Calculated properties

Compound  Symmetry  Theory  Result
ordered Hf$_{0.75}$Ti$_{0.25}$  P6$_{3}$/mmc, No. 194  DFT (r2SCAN)  current spin polarization P (majority minus minority) 0.00 %; ω$_{p}$,min over all directions 3.68 eV; largest principal plasma frequency 3.77 eV; bulk resistivity times mean free path, ρ$_{0λ}$ 14.7 10⁻¹⁶ Ω m²; ρλ figure of merit along the optimum axis 13.8 10⁻¹⁶ Ω m²; ρλ along the worst axis 15.2 10⁻¹⁶ Ω m²
In$_{3}$CaF$_{8}$  Pm$\bar{3}$m, No. 221  r2SCAN+rVV10  current spin polarization P (majority minus minority) 0.00 %; √⟨v_F²⟩ 3.03 10⁵ m/s; ω$_{p}$,min over all directions 2.52 eV; bulk resistivity times mean free path, ρ$_{0λ}$ 25.1 10⁻¹⁶ Ω m²; ρλ figure of merit along the optimum axis 25.1 10⁻¹⁶ Ω m²; ρλ along the worst axis 25.1 10⁻¹⁶ Ω m²
Rh$_{3}$Ti$_{4}$  R$\bar{3}$, No. 148  DFT (r2SCAN)  current spin polarization P (majority minus minority) 0.00 %; ω$_{p}$,min over all directions 2.61 eV; largest principal plasma frequency 3.36 eV; bulk resistivity times mean free path, ρ$_{0λ}$ 15.2 10⁻¹⁶ Ω m²; ρλ figure of merit along the optimum axis 11.8 10⁻¹⁶ Ω m²; ρλ along the worst axis 17.9 10⁻¹⁶ Ω m²
Nb$_{3}$O$_{5}$F$_{4}$  P1, No. 1  r2SCAN+rVV10  current spin polarization P (majority minus minority) 17 %; √⟨v_F²⟩ 3.76 10⁵ m/s; ω$_{p}$,min over all directions 2.18 eV; bulk resistivity times mean free path, ρ$_{0λ}$ 26.8 10⁻¹⁶ Ω m²; ρλ figure of merit along the optimum axis 21.8 10⁻¹⁶ Ω m²; ρλ along the worst axis 35.7 10⁻¹⁶ Ω m²
Y$_{2}$AsTe  R$\bar{3}$m, No. 166  r2SCAN+rVV10  current spin polarization P (majority minus minority) 0.00 %; √⟨v_F²⟩ 6.53 10⁵ m/s; ω$_{p}$,min over all directions 3.13 eV; bulk resistivity times mean free path, ρ$_{0λ}$ 20.6 10⁻¹⁶ Ω m²; ρλ figure of merit along the optimum axis 17.4 10⁻¹⁶ Ω m²; ρλ along the worst axis 32.8 10⁻¹⁶ Ω m²
HgBiBa$_{2}$O$_{6}$  Fm$\bar{3}$m, No. 225  r2SCAN+rVV10  current spin polarization P (majority minus minority) 0.00 %; √⟨v_F²⟩ 5.77 10⁵ m/s; ω$_{p}$,min over all directions 3.38 eV; bulk resistivity times mean free path, ρ$_{0λ}$ 25.1 10⁻¹⁶ Ω m²; ρλ figure of merit along the optimum axis 25.1 10⁻¹⁶ Ω m²; ρλ along the worst axis 25.1 10⁻¹⁶ Ω m²
Al$_{4}$Ir  Cmmm, No. 65  DFT (r2SCAN)  current spin polarization P (majority minus minority) 0.00 %; ω$_{p}$,min over all directions 2.79 eV; largest principal plasma frequency 5.97 eV; bulk resistivity times mean free path, ρ$_{0λ}$ 19.8 10⁻¹⁶ Ω m²; ρλ figure of merit along the optimum axis 12.6 10⁻¹⁶ Ω m²; ρλ along the worst axis 40.6 10⁻¹⁶ Ω m²
Nb$_{2}$Hf$_{2}$Ba$_{3}$KO$_{12}$  R$\bar{3}$m, No. 166  r2SCAN+rVV10  current spin polarization P (majority minus minority) 0.00 %; √⟨v_F²⟩ 3.97 10⁵ m/s; ω$_{p}$,min over all directions 0.16 eV; bulk resistivity times mean free path, ρ$_{0λ}$ 64.8 10⁻¹⁶ Ω m²; ρλ figure of merit along the optimum axis 43.4 10⁻¹⁶ Ω m²; plasma frequency along the a axis 2.13 eV
TaCdBa$_{2}$O$_{6}$  Fm$\bar{3}$m, No. 225  DFT (r2SCAN)  current spin polarization P (majority minus minority) 0.00 %; ω$_{p}$,min over all directions 2.93 eV; largest principal plasma frequency 2.93 eV; bulk resistivity times mean free path, ρ$_{0λ}$ 20.3 10⁻¹⁶ Ω m²; ρλ figure of merit along the optimum axis 20.3 10⁻¹⁶ Ω m²; ρλ along the worst axis 20.3 10⁻¹⁶ Ω m²
Ta$_{3}$MgN$_{4}$  P6$_{3}$/mmc, No. 194  DFT (r2SCAN)  current spin polarization P (majority minus minority) 0.00 %; ω$_{p}$,min over all directions 2.05 eV; largest principal plasma frequency 3.56 eV; bulk resistivity times mean free path, ρ$_{0λ}$ 17.1 10⁻¹⁶ Ω m²; ρλ figure of merit along the optimum axis 13.6 10⁻¹⁶ Ω m²; ρλ along the worst axis 34.9 10⁻¹⁶ Ω m²
SnSb$_{4}$As$_{3}$  R3m, No. 160  DFT (r2SCAN)  current spin polarization P (majority minus minority) 0.00 %; ω$_{p}$,min over all directions 3.04 eV; largest principal plasma frequency 3.33 eV; bulk resistivity times mean free path, ρ$_{0λ}$ 32.6 10⁻¹⁶ Ω m²; ρλ figure of merit along the optimum axis 29.9 10⁻¹⁶ Ω m²; ρλ along the worst axis 39.6 10⁻¹⁶ Ω m²
MgCu4Sb2  P4/mmm  DFT (r2SCAN)  current spin polarization P (majority minus minority) 0.00 %; ω$_{p}$,min over all directions 2.92 eV; largest principal plasma frequency 3.05 eV; bulk resistivity times mean free path, ρ$_{0λ}$ 36.7 10⁻¹⁶ Ω m²; ρλ figure of merit along the optimum axis 35.3 10⁻¹⁶ Ω m²; ρλ along the worst axis 37.5 10⁻¹⁶ Ω m²